Relaxed structures from a DFT study of an O vacancy in a stack of monoclinic HfO2(010) between TiN(001) electrodes with 7.5 more O per nm²

They can include metastable forms and reference structures, such as a clean host or a free molecule. Learned potentials proposed many of the starting structures, and made any amorphous part.

A periodic cell (Hf56N60O127Ti60, net moment 1 μB), relaxed in HSE06:
303
Lattice="10.59 0 0 3.6134 10.0883 0 0.1705 -0.6816 30.7804" pbc="T T T"
Ti 1.623 4.254 0.084
Ti 3.912 5.947 0.11
Ti 12.738 8.461 0.084
Ti 3.285 1.735 0.206
N 10.095 4.866 0.248
N 8.298 7.261 0.186
N 1.221 2.147 0.346
N 3.588 3.847 0.323
N 5.976 5.499 0.261
N 12.432 6.385 0.291
N 10.718 8.862 0.288
N 9.604 0.358 0.365
N 5.302 1.413 0.383
N 7.551 3.107 0.369
N 4.276 7.985 0.375
N 6.561 9.696 0.383
Ti 9.999 4.733 2.121
Ti 8.331 7.238 2.113
N 7.397 0.913 2.244
Ti 9.463 0.493 2.281
Ti 5.347 1.306 2.341
Ti 1.168 2.193 2.349
Ti 7.674 2.986 2.295
N 12.094 4.281 2.276
N 8.026 5.153 2.314
Ti 5.989 5.578 2.336
N 3.908 5.942 2.308
N 12.753 8.464 2.345
Ti 10.676 8.928 2.299
N 0.928 0.046 2.388
N 3.268 1.75 2.367
N 9.747 2.607 2.402
N 5.633 3.442 2.4
Ti 3.659 3.86 2.415
Ti 12.421 6.35 2.354
N 10.353 6.788 2.413
N 6.305 7.609 2.396
Ti 4.232 8.028 2.399
N 8.637 9.303 2.39
Ti 6.601 9.656 2.366
Ti 12.058 4.268 4.424
Ti 0.895 0.087 4.485
N 9.442 0.485 4.461
Ti 7.391 0.906 4.474
N 5.34 1.328 4.485
Ti 3.296 1.726 4.463
N 1.212 2.166 4.46
Ti 9.721 2.633 4.453
N 7.704 3.034 4.484
Ti 5.681 3.433 4.492
N 3.576 3.847 4.467
N 10.062 4.694 4.454
Ti 8.042 5.106 4.486
N 5.983 5.516 4.471
Ti 3.902 5.95 4.476
N 12.413 6.385 4.475
Ti 10.353 6.793 4.461
N 8.333 7.206 4.494
Ti 6.337 7.631 4.525
N 4.228 8.055 4.478
Ti 12.713 8.471 4.455
N 10.691 8.867 4.463
Ti 8.675 9.267 4.493
N 6.593 9.735 4.486
Ti 3.574 3.872 6.546
N 8.042 5.111 6.535
Ti 4.145 8.042 6.532
N 12.761 8.46 6.549
N 8.648 9.293 6.546
N 0.923 0.063 6.581
Ti 9.434 0.507 6.605
N 3.262 1.766 6.56
Ti 1.203 2.245 6.579
N 9.758 2.597 6.555
Ti 7.72 2.973 6.647
N 5.643 3.437 6.602
N 12.09 4.291 6.554
Ti 5.974 5.548 6.591
N 3.896 5.959 6.64
Ti 12.404 6.323 6.608
N 10.37 6.746 6.634
Ti 6.638 9.708 6.595
N 7.385 0.901 6.703
Ti 5.321 1.321 6.66
N 6.301 7.62 6.672
Ti 10.72 8.917 6.653
Ti 10.064 4.659 6.836
Ti 8.399 7.163 6.823
N 9.48 0.405 8.568
N 5.179 1.456 8.578
N 1.239 2.206 8.566
N 3.529 3.916 8.568
N 4.218 8.054 8.623
N 10.839 8.794 8.579
N 6.584 9.754 8.598
Ti 0.907 0.077 8.737
N 7.68 3.035 8.665
N 5.962 5.516 8.655
N 12.418 6.404 8.684
N 8.302 7.026 8.697
N 10.097 4.632 8.765
Ti 3.889 5.953 8.82
Ti 6.183 7.642 8.85
Ti 5.656 3.441 8.861
Ti 7.499 0.793 8.98
Ti 3.148 1.967 9.111
Ti 12.849 8.39 9.191
Ti 10.444 6.913 9.251
Ti 12.133 4.152 9.424
Ti 9.659 2.62 9.505
Ti 8 5.128 9.538
Ti 8.296 9.846 9.66
O 6.422 0.323 10.424
O 1.056 0.372 10.485
O 8.62 1.298 10.586
O 2.701 3.041 10.632
O 5.543 3.315 10.633
O 3.744 0.852 10.743
O 10.871 3.078 10.794
O 3.896 5.876 10.798
O 9.325 6.179 10.829
O 11.31 7.81 10.802
O 6.05 7.921 10.792
O 8.612 3.731 10.979
O 11.948 5.279 10.967
O 6.912 5.521 11.032
O 13.643 8.404 10.977
O 8.531 8.613 11.072
Hf 10.252 4.719 11.943
Hf 5.16 4.791 11.919
Hf 4.805 9.103 11.872
Hf 12.864 6.787 12.048
Hf 10.254 9.159 11.993
Hf 7.583 7.07 12.141
Hf 3.006 1.959 12.322
Hf 8.331 2.115 12.372
O 1.494 0.773 13.016
O 6.809 0.867 12.986
O 4.454 3.273 13.241
O 11.368 5.891 13.266
O 6.096 5.975 13.274
O 3.483 5.697 13.423
O 3.682 8.24 13.434
O 6.351 8.424 13.38
O 11.651 8.368 13.386
O 1.87 3.22 13.501
O 7.114 3.327 13.504
O 9.766 3.291 13.458
O 8.749 5.738 13.455
O 9.019 8.283 13.464
O 9.408 0.833 13.62
O 4.123 0.822 13.662
Hf 11.072 1.904 14.382
Hf 5.727 1.956 14.38
Hf 4.938 7.007 14.511
Hf 10.249 6.979 14.497
Hf 3.106 4.195 14.837
Hf 12.903 9.236 14.822
Hf 8.386 4.238 14.908
Hf 7.602 9.267 14.857
O 0.383 0.233 15.576
O 5.701 0.242 15.557
O 4.739 5.307 15.656
O 10.029 5.329 15.676
O 4.314 2.836 15.937
O 1.671 2.834 15.974
O 6.95 2.841 15.971
O 3.499 7.885 16.033
O 6.156 7.907 15.956
O 8.79 7.887 16.04
O 11.458 7.887 15.951
O 9.607 2.907 16.155
O 12.709 5.331 16.242
O 8.31 0.225 16.306
O 3.039 0.253 16.341
O 7.392 5.349 16.273
Hf 5.747 4.235 17.03
Hf 11.103 4.257 17.001
Hf 4.93 9.279 17.046
Hf 10.201 9.253 17.025
Hf 8.289 1.892 17.427
Hf 3.052 1.957 17.458
Hf 7.518 7.009 17.494
Hf 12.819 7.02 17.485
O 1.353 0.899 18.17
O 6.599 0.88 18.163
O 5.838 5.922 18.224
O 11.138 5.922 18.213
O 4.493 3.337 18.502
O 3.653 8.4 18.548
O 7.222 3.332 18.608
O 1.784 3.35 18.611
O 6.305 8.386 18.6
O 8.951 8.374 18.551
O 11.607 8.399 18.588
O 3.183 5.929 18.913
O 8.498 5.895 18.9
O 3.97 0.913 18.972
O 9.295 0.994 18.954
Hf 4.87 7.006 19.649
Hf 10.172 7.006 19.647
Hf 11.04 1.916 19.68
Hf 5.698 1.954 19.652
Hf 3.106 4.231 20.081
Hf 8.349 4.27 20.146
Hf 7.572 9.274 20.085
Hf 12.865 9.28 20.08
O 0.397 0.224 20.76
O 5.676 0.243 20.768
O 4.791 5.304 20.807
O 10.08 5.304 20.803
O 1.681 2.836 21.139
O 6.943 2.862 21.144
O 9.609 2.851 21.104
O 6.137 7.88 21.12
O 11.44 7.894 21.107
O 4.313 2.844 21.178
O 3.485 7.907 21.216
O 8.79 7.89 21.203
O 8.32 0.252 21.536
O 7.416 5.32 21.534
O 12.738 5.3 21.506
O 3.025 0.231 21.561
Hf 11.053 4.22 22.229
Hf 5.731 4.23 22.265
Hf 4.935 9.252 22.279
Hf 10.225 9.268 22.262
Hf 3.056 1.94 22.685
Hf 8.337 1.945 22.684
Hf 7.528 7.036 22.699
Hf 12.827 6.998 22.692
O 1.328 0.889 23.375
O 6.629 0.893 23.395
O 11.17 5.886 23.439
O 5.869 5.907 23.48
O 9.768 3.326 23.646
O 4.477 3.337 23.7
O 6.323 8.407 23.739
O 8.968 8.392 23.742
O 11.617 8.382 23.743
O 1.82 3.32 23.771
O 7.106 3.328 23.773
O 3.672 8.381 23.787
O 8.552 5.916 24.035
O 3.242 5.913 24.07
O 3.979 0.909 24.167
O 9.251 0.889 24.152
Hf 10.193 6.997 24.835
Hf 5.675 1.969 24.894
Hf 10.963 1.958 24.853
Hf 4.889 7.015 24.879
Hf 3.045 4.213 25.213
Hf 8.319 4.258 25.208
Hf 7.533 9.301 25.337
Hf 12.847 9.267 25.337
O 10.841 0.313 26.048
O 5.564 0.305 26.122
O 9.548 2.947 26.239
O 11.471 7.897 26.231
O 6.124 8 26.212
O 1.629 2.797 26.341
O 6.917 2.86 26.337
O 4.304 2.988 26.298
O 4.5 5.527 26.304
O 9.822 5.483 26.272
O 8.819 7.93 26.322
O 12.475 5.249 26.448
O 7.207 5.333 26.454
O 3.532 7.953 26.483
O 8.158 0.269 26.737
O 2.883 0.358 26.713
Hf 10.253 9.108 27.367
Hf 4.986 9.262 27.388
Hf 10.991 4.151 27.572
Hf 8.319 2.068 27.718
Hf 5.709 4.419 27.66
Hf 3.177 2.111 27.844
Hf 2.822 6.437 27.798
Hf 8.32 6.495 27.792
O 10.046 2.603 28.634
O 11.66 5.695 28.69
O 4.929 2.814 28.751
O 6.616 5.932 28.755
O 9.959 7.484 28.767
O 1.931 3.293 28.933
O 7.264 3.41 28.921
O 9.249 5.035 28.901
O 4.077 5.343 28.927
O 0.623 0.275 28.973
O 7.695 8.126 28.951
O 13.016 7.904 29.093
O 5.277 8.177 29.087
O 6.335 -0.173 29.154
O 3.313 0.761 29.244
O 8.528 0.82 29.299
Ti 10.277 1.37 30.048
Ti 10.575 6.085 30.186
Ti 8.913 8.589 30.234
Ti 6.435 7.057 30.296
Ti 5.715 2.832 30.533
Ti 8.124 4.306 30.474
Ti 4.831 9.245 30.606
Ti 7.455 0.347 30.747

A periodic cell (Hf56N60O127Ti60), relaxed in HSE06:
303
Lattice="10.59 0 0 3.6134 10.0883 0 0.1705 -0.6816 30.7804" pbc="T T T"
Ti 1.563 4.286 0.114
Ti 3.834 5.994 0.116
Ti 12.68 8.46 0.096
Ti 3.196 1.685 0.213
N 10.021 4.856 0.246
N 8.245 7.264 0.184
N 1.168 2.142 0.349
N 3.516 3.862 0.348
N 5.916 5.473 0.267
N 12.365 6.386 0.27
N 10.658 8.842 0.297
N 9.506 0.393 0.363
N 5.239 1.417 0.383
N 7.477 3.107 0.362
N 4.204 7.991 0.374
N 6.503 9.711 0.378
Ti 9.925 4.753 2.126
Ti 8.263 7.245 2.114
Ti 9.408 0.5 2.28
N 7.334 0.915 2.251
Ti 5.28 1.305 2.337
Ti 7.603 3.012 2.338
N 12.025 4.285 2.278
N 7.952 5.168 2.32
Ti 5.933 5.586 2.289
N 3.853 5.947 2.31
N 12.685 8.488 2.347
Ti 10.582 8.931 2.276
N 0.844 0.071 2.367
N 3.2 1.769 2.362
Ti 1.089 2.227 2.357
N 9.687 2.608 2.403
N 5.561 3.464 2.388
Ti 3.602 3.843 2.421
Ti 12.341 6.35 2.385
N 10.279 6.802 2.411
N 6.234 7.608 2.397
Ti 4.178 8.037 2.404
N 8.583 9.308 2.365
Ti 6.538 9.703 2.397
Ti 11.984 4.344 4.416
Ti 12.65 8.432 4.441
Ti 0.855 0.014 4.488
N 9.367 0.499 4.457
Ti 7.321 0.966 4.467
N 5.277 1.341 4.471
Ti 3.24 1.691 4.457
N 1.151 2.175 4.462
Ti 9.64 2.678 4.462
N 7.643 3.049 4.479
Ti 5.635 3.434 4.498
N 3.504 3.868 4.468
N 9.992 4.712 4.459
Ti 7.981 5.096 4.496
N 5.91 5.529 4.475
Ti 3.819 6.023 4.492
N 12.344 6.397 4.495
Ti 10.311 6.773 4.459
N 8.267 7.228 4.505
Ti 6.258 7.673 4.51
N 4.154 8.064 4.465
N 10.628 8.886 4.463
Ti 8.564 9.298 4.488
N 6.525 9.729 4.469
Ti 4.093 8.052 6.531
N 12.68 8.505 6.531
Ti 6.562 9.764 6.522
N 0.848 0.089 6.574
Ti 9.377 0.493 6.598
Ti 5.267 1.319 6.603
N 3.198 1.776 6.586
Ti 1.123 2.266 6.556
N 9.698 2.597 6.558
Ti 7.651 2.989 6.597
N 5.573 3.458 6.611
Ti 3.491 3.858 6.555
N 12.018 4.297 6.567
N 7.966 5.149 6.568
N 3.83 5.959 6.637
Ti 12.309 6.369 6.624
N 6.226 7.627 6.64
Ti 10.638 8.965 6.635
N 8.595 9.329 6.55
N 7.331 0.919 6.666
Ti 5.933 5.542 6.678
N 10.287 6.781 6.698
Ti 8.335 7.215 6.781
Ti 9.998 4.664 6.902
N 9.425 0.41 8.563
N 5.21 1.405 8.557
N 1.146 2.159 8.576
N 3.473 3.901 8.576
N 5.815 5.538 8.594
N 4.153 8.064 8.619
N 10.664 8.893 8.619
N 6.54 9.719 8.584
Ti 0.872 0.039 8.693
N 7.655 2.995 8.726
Ti 3.834 5.997 8.741
N 12.351 6.566 8.652
N 8.254 7.435 8.687
Ti 5.487 3.408 8.841
N 9.998 4.508 8.787
Ti 6.227 7.747 8.837
Ti 7.38 0.914 9.036
Ti 3.2 1.693 9.099
Ti 10.335 7.019 9.192
Ti 12.766 8.444 9.239
Ti 9.797 2.396 9.418
Ti 8.486 9.585 9.418
Ti 1.607 3.932 9.45
Ti 8.067 4.738 9.68
O 0.958 0.346 10.457
O 6.366 0.375 10.49
O 8.595 1.284 10.596
O 2.679 2.889 10.613
O 5.442 3.3 10.632
O 3.783 0.692 10.665
O 3.882 5.885 10.771
O 9.341 6.109 10.789
O 11.315 7.805 10.778
O 6.078 7.915 10.785
O 10.792 2.956 10.861
O 11.974 5.188 10.925
O 6.883 5.526 10.958
O 13.627 8.397 11
O 8.541 3.721 11.132
O 8.6 8.561 11.08
Hf 4.838 9.092 11.826
Hf 10.301 4.688 11.943
Hf 5.17 4.824 11.881
Hf 12.899 6.717 11.964
Hf 10.287 9.163 11.984
Hf 7.646 7.024 12.079
Hf 3.26 1.864 12.226
Hf 8.475 2.045 12.425
O 1.713 0.709 12.948
O 6.966 0.824 13.058
O 4.615 3.255 13.246
O 11.442 5.844 13.235
O 6.18 5.921 13.261
O 2.066 3.144 13.431
O 3.573 5.678 13.373
O 8.833 5.705 13.447
O 3.785 8.232 13.442
O 11.721 8.339 13.38
O 6.443 8.366 13.39
O 9.627 0.75 13.529
O 9.096 8.266 13.472
O 4.3 0.766 13.641
O 9.911 3.249 13.576
O 7.289 3.254 13.588
Hf 11.296 1.824 14.263
Hf 5.847 1.938 14.401
Hf 5.049 6.993 14.475
Hf 10.348 6.979 14.454
Hf 3.219 4.165 14.774
Hf 7.692 9.229 14.837
Hf 13.002 9.207 14.78
Hf 8.493 4.245 14.957
O 5.764 0.231 15.602
O 0.466 0.254 15.571
O 4.829 5.295 15.637
O 10.139 5.344 15.638
O 1.74 2.841 15.923
O 4.388 2.822 15.938
O 7.011 2.832 16.016
O 3.583 7.898 16.029
O 6.23 7.896 15.966
O 8.864 7.861 16.042
O 11.535 7.874 15.95
O 2.238 5.365 16.183
O 8.369 0.221 16.26
O 3.1 0.256 16.311
O 7.45 5.351 16.278
O 9.623 3.088 16.571
Hf 11.26 4.333 16.949
Hf 5.797 4.239 17.032
Hf 10.255 9.21 17.017
Hf 5.003 9.274 17.027
Hf 8.265 1.829 17.422
Hf 3.103 1.944 17.434
Hf 7.573 7.005 17.495
Hf 12.905 7.05 17.468
O 6.636 0.824 18.209
O 1.437 0.874 18.18
O 5.901 5.912 18.248
O 11.215 5.932 18.212
O 4.514 3.34 18.5
O 3.707 8.409 18.547
O 1.742 3.353 18.607
O 6.36 8.378 18.607
O 9.003 8.353 18.554
O 11.675 8.409 18.582
O 7.266 3.31 18.651
O 3.241 5.926 18.892
O 8.57 5.857 18.878
O 4.013 0.917 18.97
O 9.39 1.073 18.95
Hf 10.22 7.004 19.65
Hf 11.139 1.826 19.735
Hf 5.73 1.958 19.669
Hf 4.915 7.009 19.655
Hf 3.141 4.238 20.076
Hf 7.609 9.28 20.096
Hf 12.898 9.268 20.087
Hf 8.332 4.314 20.192
O 0.458 0.183 20.773
O 5.702 0.255 20.79
O 4.808 5.311 20.818
O 10.087 5.327 20.819
O 9.662 2.881 20.993
O 1.728 2.832 21.148
O 6.169 7.883 21.133
O 11.475 7.91 21.098
O 4.341 2.852 21.181
O 6.964 2.882 21.175
O 3.507 7.907 21.217
O 8.825 7.893 21.202
O 8.357 0.271 21.511
O 12.757 5.313 21.482
O 7.411 5.353 21.545
O 3.055 0.235 21.561
Hf 11.088 4.227 22.223
Hf 5.74 4.242 22.297
Hf 4.981 9.229 22.324
Hf 10.259 9.271 22.274
Hf 3.087 1.941 22.7
Hf 8.354 1.949 22.686
Hf 12.861 6.994 22.707
Hf 7.561 7.06 22.722
O 1.359 0.889 23.374
O 6.671 0.897 23.403
O 11.197 5.889 23.436
O 5.897 5.924 23.5
O 9.786 3.317 23.587
O 4.495 3.339 23.711
O 9.005 8.398 23.742
O 11.653 8.386 23.739
O 1.841 3.327 23.768
O 7.125 3.34 23.773
O 3.706 8.372 23.797
O 6.36 8.421 23.757
O 8.58 5.92 24.027
O 9.281 0.888 24.137
O 3.27 5.905 24.066
O 4.013 0.906 24.167
Hf 5.696 1.978 24.912
Hf 10.979 1.97 24.853
Hf 4.911 7.01 24.921
Hf 10.218 6.998 24.851
Hf 3.058 4.219 25.237
Hf 8.318 4.284 25.222
Hf 12.868 9.277 25.349
Hf 7.552 9.323 25.371
O 10.86 0.329 26.045
O 5.585 0.319 26.138
O 9.563 2.959 26.201
O 11.492 7.901 26.237
O 6.142 8.016 26.233
O 1.644 2.816 26.336
O 6.933 2.876 26.325
O 4.319 2.987 26.311
O 4.512 5.524 26.306
O 9.825 5.493 26.263
O 8.84 7.943 26.325
O 12.483 5.272 26.444
O 7.203 5.355 26.459
O 3.55 7.971 26.493
O 8.172 0.275 26.724
O 2.895 0.385 26.712
Hf 10.272 9.115 27.389
Hf 5.002 9.291 27.413
Hf 10.997 4.171 27.581
Hf 8.33 2.086 27.7
Hf 5.712 4.44 27.706
Hf 2.798 6.472 27.817
Hf 8.302 6.526 27.812
Hf 3.173 2.144 27.868
O 10.049 2.615 28.611
O 11.639 5.725 28.676
O 4.919 2.836 28.799
O 6.607 5.946 28.778
O 9.937 7.505 28.771
O 1.913 3.319 28.935
O 7.297 3.445 28.87
O 9.244 5.061 28.894
O 4.053 5.365 28.927
O 0.566 0.27 28.979
O 7.668 8.158 28.954
O 12.962 7.935 29.097
O 5.226 8.175 29.088
O 6.316 -0.157 29.165
O 3.256 0.768 29.233
O 8.492 0.856 29.281
Ti 10.236 1.39 30.055
Ti 10.542 6.097 30.198
Ti 6.389 7.125 30.31
Ti 8.891 8.608 30.253
Ti 8.086 4.322 30.442
Ti 5.623 2.832 30.61
Ti 4.735 9.255 30.627
Ti 7.43 0.403 30.749

A periodic cell (Hf56N60O127Ti60), relaxed in HSE06:
303
Lattice="10.59 0 0 3.6134 10.0883 0 0.1705 -0.6816 30.7804" pbc="T T T"
Ti 1.63 4.258 0.057
Ti 3.91 5.943 0.082
Ti 12.739 8.457 0.075
Ti 3.287 1.743 0.194
N 10.095 4.876 0.245
N 8.29 7.263 0.183
N 1.224 2.153 0.346
N 3.592 3.85 0.319
N 5.979 5.509 0.253
N 12.434 6.383 0.289
N 10.723 8.864 0.287
N 9.613 0.352 0.363
N 5.304 1.423 0.38
N 7.546 3.111 0.369
N 4.28 7.981 0.373
N 6.557 9.699 0.381
Ti 10.003 4.736 2.109
Ti 8.333 7.24 2.106
N 7.399 0.915 2.243
Ti 9.464 0.493 2.271
Ti 5.349 1.308 2.332
Ti 1.17 2.199 2.339
Ti 7.675 2.99 2.288
N 12.094 4.283 2.278
N 8.027 5.155 2.314
Ti 5.99 5.579 2.332
N 3.911 5.943 2.31
N 12.756 8.464 2.343
Ti 10.681 8.928 2.293
N 0.931 0.047 2.396
N 3.27 1.753 2.367
N 9.751 2.608 2.402
N 5.634 3.446 2.401
Ti 3.661 3.866 2.411
Ti 12.421 6.35 2.35
N 10.354 6.789 2.413
N 6.307 7.612 2.397
Ti 4.23 8.026 2.393
N 8.638 9.306 2.389
Ti 6.601 9.658 2.355
Ti 12.059 4.272 4.428
Ti 0.897 0.093 4.484
N 9.443 0.485 4.462
Ti 7.393 0.908 4.473
N 5.342 1.331 4.485
Ti 3.298 1.725 4.463
N 1.214 2.167 4.46
Ti 9.721 2.634 4.454
N 7.706 3.036 4.484
Ti 5.684 3.436 4.491
N 3.577 3.849 4.467
N 10.063 4.696 4.456
Ti 8.046 5.109 4.487
N 5.984 5.519 4.472
Ti 3.904 5.951 4.474
N 12.415 6.386 4.474
Ti 10.352 6.795 4.46
N 8.335 7.209 4.491
Ti 6.339 7.63 4.519
N 4.231 8.055 4.48
Ti 12.713 8.47 4.456
N 10.692 8.869 4.463
Ti 8.678 9.269 4.493
N 6.594 9.737 4.487
N 8.044 5.114 6.534
Ti 4.146 8.038 6.536
N 12.764 8.458 6.546
N 8.648 9.296 6.544
N 0.925 0.063 6.58
Ti 9.436 0.509 6.614
N 3.263 1.769 6.552
Ti 1.207 2.247 6.592
N 9.76 2.598 6.557
N 5.642 3.44 6.603
Ti 3.577 3.879 6.554
N 12.091 4.293 6.55
Ti 5.976 5.553 6.596
N 3.897 5.962 6.637
Ti 12.407 6.325 6.613
N 10.371 6.749 6.633
Ti 6.638 9.705 6.608
N 7.386 0.902 6.704
Ti 5.321 1.324 6.675
Ti 7.718 2.976 6.653
N 6.304 7.622 6.669
Ti 10.723 8.915 6.659
Ti 10.065 4.663 6.841
Ti 8.396 7.167 6.837
N 9.481 0.395 8.567
N 5.172 1.465 8.582
N 1.249 2.207 8.566
N 3.528 3.923 8.573
N 4.217 8.054 8.627
N 10.85 8.794 8.578
N 6.584 9.751 8.6
N 7.676 3.039 8.661
N 5.964 5.521 8.657
N 12.419 6.395 8.694
N 8.303 7.026 8.701
Ti 0.907 0.072 8.752
N 10.108 4.638 8.766
Ti 5.66 3.448 8.87
Ti 3.897 5.962 8.862
Ti 6.179 7.646 8.886
Ti 7.503 0.792 8.99
Ti 3.136 1.994 9.132
Ti 12.849 8.383 9.213
Ti 10.44 6.917 9.265
Ti 12.131 4.195 9.45
Ti 9.662 2.642 9.515
Ti 7.994 5.139 9.567
Ti 8.282 9.863 9.698
O 6.424 0.314 10.424
O 1.048 0.371 10.486
O 8.617 1.315 10.576
O 2.699 3.053 10.644
O 5.55 3.331 10.634
O 3.731 0.867 10.758
O 10.875 3.1 10.79
O 3.909 5.879 10.801
O 9.327 6.186 10.826
O 11.306 7.818 10.803
O 6.042 7.936 10.793
O 8.615 3.743 10.965
O 11.954 5.297 10.988
O 6.909 5.535 11.044
O 13.639 8.411 10.982
O 8.524 8.616 11.081
Hf 4.8 9.116 11.906
Hf 10.249 4.734 11.962
Hf 5.153 4.789 11.954
Hf 10.25 9.157 12.021
Hf 12.856 6.82 12.105
Hf 7.576 7.079 12.177
Hf 2.985 1.97 12.357
Hf 8.316 2.115 12.378
O 1.471 0.783 13.02
O 6.794 0.867 12.985
O 4.44 3.272 13.244
O 11.357 5.898 13.286
O 6.088 5.988 13.284
O 9.746 3.295 13.424
O 3.474 5.687 13.423
O 8.741 5.74 13.445
O 3.67 8.222 13.426
O 6.347 8.437 13.378
O 11.657 8.366 13.383
O 1.846 3.228 13.519
O 7.09 3.334 13.481
O 9.017 8.276 13.472
O 9.386 0.836 13.62
O 4.109 0.827 13.67
Hf 11.035 1.926 14.413
Hf 5.715 1.966 14.398
Hf 4.92 7.008 14.539
Hf 10.234 6.972 14.541
Hf 3.073 4.205 14.876
Hf 8.365 4.233 14.907
Hf 7.597 9.276 14.881
Hf 12.889 9.255 14.856
O 0.387 0.221 15.561
O 5.701 0.248 15.56
O 4.726 5.304 15.654
O 10.004 5.312 15.691
O 4.3 2.836 15.938
O 1.647 2.827 15.992
O 6.948 2.853 15.963
O 9.597 2.864 16.037
O 3.489 7.88 16.032
O 6.151 7.912 15.952
O 8.789 7.895 16.044
O 11.454 7.9 15.951
O 8.334 0.241 16.33
O 3.033 0.252 16.348
O 12.694 5.318 16.266
O 7.382 5.356 16.266
Hf 5.744 4.229 17.038
Hf 10.224 9.287 17.047
Hf 11.023 4.193 17.06
Hf 4.921 9.279 17.059
Hf 3.041 1.96 17.471
Hf 8.357 1.953 17.479
Hf 7.519 7.011 17.498
Hf 12.803 6.989 17.491
O 1.338 0.901 18.165
O 6.625 0.9 18.172
O 5.825 5.931 18.206
O 11.116 5.918 18.206
O 4.482 3.334 18.501
O 3.655 8.384 18.548
O 1.803 3.35 18.614
O 7.175 3.35 18.597
O 6.303 8.389 18.594
O 8.952 8.389 18.551
O 11.601 8.381 18.595
O 3.172 5.924 18.929
O 8.48 5.917 18.915
O 3.974 0.908 18.965
O 9.271 0.917 18.963
Hf 5.7 1.953 19.642
Hf 10.99 1.967 19.629
Hf 4.87 7 19.645
Hf 10.172 7.003 19.642
Hf 3.105 4.222 20.082
Hf 8.397 4.227 20.085
Hf 7.577 9.271 20.077
Hf 12.875 9.274 20.084
O 0.374 0.229 20.767
O 5.676 0.242 20.768
O 4.805 5.293 20.796
O 10.099 5.298 20.797
O 1.678 2.838 21.132
O 6.962 2.84 21.129
O 9.614 2.838 21.15
O 6.144 7.877 21.112
O 11.441 7.879 21.12
O 4.32 2.839 21.177
O 3.5 7.883 21.221
O 8.794 7.89 21.203
O 7.445 5.294 21.528
O 12.751 5.291 21.523
O 3.026 0.229 21.557
O 8.317 0.235 21.554
Hf 5.757 4.224 22.235
Hf 11.053 4.215 22.22
Hf 4.928 9.264 22.247
Hf 10.224 9.266 22.25
Hf 3.054 1.941 22.665
Hf 8.345 1.94 22.672
Hf 7.531 7.014 22.672
Hf 12.827 6.997 22.681
O 1.334 0.884 23.377
O 6.628 0.886 23.395
O 11.177 5.878 23.448
O 5.876 5.894 23.47
O 4.488 3.339 23.694
O 9.778 3.33 23.669
O 6.327 8.392 23.731
O 8.97 8.389 23.743
O 1.827 3.314 23.774
O 7.115 3.317 23.773
O 3.674 8.388 23.785
O 11.617 8.377 23.754
O 8.561 5.916 24.037
O 3.252 5.919 24.072
O 3.98 0.913 24.163
O 9.256 0.89 24.16
Hf 10.973 1.95 24.84
Hf 4.902 7.02 24.85
Hf 10.201 6.999 24.822
Hf 5.681 1.963 24.87
Hf 3.059 4.216 25.187
Hf 8.333 4.251 25.185
Hf 7.543 9.29 25.307
Hf 12.855 9.262 25.325
O 5.571 0.302 26.113
O 10.848 0.31 26.052
O 9.552 2.949 26.248
O 11.48 7.893 26.24
O 6.134 7.995 26.204
O 1.633 2.788 26.347
O 6.914 2.858 26.341
O 4.311 3.001 26.299
O 4.504 5.538 26.307
O 9.827 5.484 26.28
O 8.825 7.928 26.319
O 12.481 5.237 26.441
O 7.213 5.324 26.442
O 3.54 7.953 26.479
O 8.164 0.269 26.74
O 2.896 0.354 26.706
Hf 10.256 9.11 27.352
Hf 4.998 9.256 27.366
Hf 10.994 4.145 27.547
Hf 5.714 4.402 27.62
Hf 8.32 2.068 27.705
Hf 3.18 2.105 27.818
Hf 2.828 6.436 27.77
Hf 8.321 6.487 27.768
O 10.048 2.606 28.64
O 4.931 2.812 28.744
O 11.662 5.688 28.681
O 6.614 5.924 28.739
O 9.956 7.479 28.767
O 1.938 3.285 28.933
O 7.264 3.405 28.923
O 9.244 5.036 28.901
O 4.069 5.344 28.927
O 7.694 8.118 28.943
O 0.634 0.267 28.966
O 13.018 7.892 29.092
O 5.28 8.171 29.081
O 6.34 -0.181 29.154
O 3.319 0.764 29.24
O 8.531 0.824 29.302
Ti 10.288 1.36 30.026
Ti 10.579 6.082 30.16
Ti 8.91 8.577 30.215
Ti 6.438 7.028 30.277
Ti 5.719 2.841 30.513
Ti 8.129 4.307 30.462
Ti 4.842 9.228 30.592
Ti 7.453 0.345 30.738
